Calculated properties

Within GGA-PBEsol, Cr$_{4}$AlGeC$_{2}$ (P$\bar{6}$m2, #187) is found to have an electronic density of states near the Fermi level (within about 0.2 eV) of 0.895 states/eV per atom.